Co-doped layered hexagonal ZnO (8.33% of cation sites, layers held flat), no applied stress, one SQS realization with cell contents Zn44Co4O48 | r2SCAN+rVV10 | mean Bader charge of Zn: 1.31 e | mean Bader charge of Co: 1.29 e | mean Bader charge of O: -1.31 e
rs-Zn0.67Mg0.33O with 4.17% Zr and 4.17% charge-compensating vacancies on the cation sites, no applied stress, one SQS realization with cell contents Zn28Mg16Zr2O48 | r2SCAN+rVV10 | mean Bader charge of Zn: 1.32 e | mean Bader charge of Mg: 1.75 e | mean Bader charge of Zr: 2.62 e | mean Bader charge of O: -1.46 e